First-principles data

P42/nmc tetragonal ZrO2 containing 6.25% titanium on the metal sites, 0% biaxial strain relative to the polar phase's (001) plane, lowest-energy orientation for this phase, one Zr30Ti2O64 SQS cell | r2SCAN (remark: the same calculation in r2SCAN+rVV10 missed its lab check) | mean static relative permittivity at constant strain 52.5 | strain-clamped static relative permittivity normal to the film, fourfold axis perpendicular to the film normal 74.8 | ε_min^S (static, smallest principal value) 18.3 | intermediate principal static dielectric constant (strain-clamped) 56.9 | ε_max^S (static, largest principal value) 82.3
O_i in a-In-Ga-Zn-O (In:Ga:Zn = 3:1:1), peroxide site, distances for charge 0: r(In–O_a) = 2.11, 2.11 Å, r(Zn–O_b) = 2.06 Å, r(In–O_b) = 2.15 Å, E_C − E_F = 0, ref. ½O2 | r2SCAN (remark: a learned potential made the glass; not checked against measurements, and a related check on crystals missed; a single hole may be bound too weakly; one site in one model; a lower form of another sort isn't counted) | E^f (q = -1) 0.19 eV
δ-Ni2Al3 (P-3m1) | rev-vdW-DF2 | top of the phonon spectrum, neglecting LO/TO splitting 387 cm⁻¹ | zero-point energy 0.045 eV atom⁻¹ | molar vibrational entropy at 298 K (per mole of formula units) 120.1 J/(mol K)
InGaZnO4 (amorphous, low density, 5.24 g/cm³), Ga atom (bonded to 3 O and 1 H; to 4 O without the defect; 1.74 Å from the defect) at an O vacancy holding two H (charge +2; as one H on metal and a hydroxyl; the missing O was bonded to 2 Ga and 2 Zn; nearest metals Ga at 1.8 Å, Ga at 1.9 Å, Zn at 2.6 Å, Zn at 3.4 Å and Zn at 3.6 Å) | r2SCAN (remark: not checked against measurements; a learned potential made the glass; includes a lasting rearrangement of the glass; without the cell's charged background, about 0.2 eV higher per unit of positive charge; with the core hole its sign may differ) | initial-state Ga 1s core-level shift (CLS) from the mean Ga binding energy in the defect-free film 0.57 eV | defect-induced initial-state shift in the Ga 1s binding energy of the same atom 0.43 eV
β-Si3N4(0001) with mixed NH2 (6.0 per nm²) and NH (6.0 per nm²) termination, reaction N-H* + HfCp(NMe2)3 → N-Hf(C5H5)(NMe2)2* + HNMe2 (first ligand exchange), lateral cell area of 1.50 nm² | HSE06-D3(BJ)//r2SCAN+rVV10 (remark: not checked against measurements) | energy of adsorption before reaction, with negative values for bound states -0.92 eV | E_rxn (separated products vs. separated reactants) -0.62 eV | reaction energy at the most stable site found, from separated reactants to separated products -0.67 eV | energy change from separated reactants to products still adsorbed on the surface -0.07 eV
CC(O)C(O)O* dissociation into CCO* and CO2* on Cu(111) | harmonic transition-state theory on rev-vdW-DF2 (remark: this method missed its lab check on barriers) | log10 k_f(200 °C) in s⁻¹ 12.7 | log10 k_f(300 °C) in s⁻¹ 12.8 | log10 k_f(400 °C) in s⁻¹ 13.0 | log10(k_rev/s⁻¹) at 300 °C, per site at unit coverages -3.7
the gas-phase dissociative ionization e⁻ + Pd(PF3) → Pd⁺ + PF3 + 2 e⁻ | ωB97M-V//ωB97X-D3(BJ) (remark: not checked against measurements) | thermodynamic threshold (T = 0 K) 9.98 eV
Cu cluster with 4 atoms on W(110), lowest-energy structure found, unreacted with the surface | r2SCAN+rVV10 (remark: this method missed its lab check) | average adatom–adatom binding energy per atom of the cluster, isolated-adatom reference (positive = attractive) 0.22 eV | ΔE for detaching one adatom to infinite separation on the surface 0.38 eV | formation energy per atom relative to the bulk metal -0.01 eV | average binding energy per atom of the supported cluster, free-atom reference (positive = bound) 4.14 eV | binding energy relative to separate adsorbed clusters of 2 and 2 atoms (positive if bound) 0.41 eV